Computed values

crystal; space group; system; theory; remark; result
V₅TiC₆; C2/m, #12; -; DFT-r2SCAN; -; mean interband ε2 from 800 to 2500 nm 17
GaRhSc₂; Fm-3m, #225; -; DFT-r2SCAN; -; states at the Fermi level 0.50 per eV per atom
GaRhNi₄; P-1, #2; -; DFT-r2SCAN; -; "nearest neighbours (Ni–Ga) 2.45 Å; nearest neighbours (Ni–Ni) 2.47 Å; nearest neighbours (Ni–Rh) 2.53 Å"
AlZnNi₂; P4/mmm, #123; -; DFT-r2SCAN; -; volume 12 Å³/atom
Y₆SiS₅; C2/m, #12; -; DFT-r2SCAN; -; resistivity times mean free path along worst axis 17.6 ×10⁻¹⁶ Ω m²
CaYCuSeS2; Cmcm; -; DFT-r2SCAN; -; "energy above hull 11 meV/atom; cohesive energy 4.92 eV/atom; density 4.24 g/cm³"
Y3VPd12; P4/mmm; -; DFT-r2SCAN; -; states at the Fermi level 0.38 per eV per atom
TaRb₃Po₂S₂; Fmm2, #42; -; DFT-HSE06; -; "computed least direct gap 2.21 eV; computed band gap with spin-orbit coupling 1.83 eV; computed least direct gap with spin-orbit coupling 1.89 eV"
Rh₂Fe₃Y₂B₄; Fmmm, #69; -; DFT-r2SCAN; -; "states at the Fermi level per eV per atom of its element (Y 4d) 0.15; states at the Fermi level per eV per atom of its element (Fe 3d) 0.30; states at the Fermi level per eV per atom of its element (Rh 4d) 0.067; states at the Fermi level per eV per atom of its element (B 2p) 0.047"
Sn₂PtBaGe; I4mm, #107; Sn-119 Moessbauer spectrometry; DFT-r2SCAN; -; "isomer shift against CaSnO3 or SnO2 (Sn) 2.18 mm/s; quadrupole splitting (Sn) -1.62 mm/s; field gradient Vzz (Sn) 19.4 ×10²¹ V/m²; field gradient's asymmetry (Sn) 0.23"
PdS₂; C2/m, #12; -; r2SCAN+rVV10; -; "hole mass (at 14° from the normal to the bc plane) 0.46 m_e; hole mass (along b) 0.85 m_e; hole mass (at 14° from c) 1.8 m_e"
Ga₅Ag₂Mg₄; P2/m, #10; -; DFT-r2SCAN; metallic, and in good metals electrons carry most of the heat; "bulk over shear modulus 2.61; longitudinal sound speed 4.19 km/s; transverse sound speed 2.11 km/s; mean sound speed 2.36 km/s; Debye temperature 267 K; minimum lattice thermal conductivity 0.68 W/(m K)"
OsRuTiGe; F-43m, #216; -; DFT-r2SCAN; -; "electrons per atom (filled shells, Ti 3d) 2.8; band centre from the valence band top (filled shells, Ti 3d) -3.44 eV; electrons per atom (filled shells, Ru 4d) 7.5; band centre from the valence band top (filled shells, Ru 4d) -3.41 eV; electrons per atom (filled shells, Os 5d) 7.2; band centre from the valence band top (filled shells, Os 5d) -3.55 eV"
CoVTi₂; P4/mmm, #123; -; DFT-r2SCAN; -; "shear modulus 67.2 GPa; Young's modulus 172 GPa; Poisson ratio 0.28; density 5.88 g/cm³; hydrostatic bulk modulus 128 GPa; universal anisotropy index 0.08"
InZnY₄O; Cmcm, #63; -; DFT-r2SCAN; -; "interband ε2 (0.5 eV) 23; interband ε2 (0.75 eV) 37; interband ε2 (1 eV) 39; interband ε2 (1.25 eV) 33; interband ε2 (1.5 eV) 22; interband ε2 (2 eV) 15"
Ni₂Fe₃; Immm, #71; -; DFT-r2SCAN; -; "electrons per atom (filled shells, Fe 3d) 6.7; band centre from the Fermi level (filled shells, Fe 3d) -3.08 eV; electrons per atom (filled shells, Ni 3d) 8.8; band centre from the Fermi level (filled shells, Ni 3d) -2.55 eV"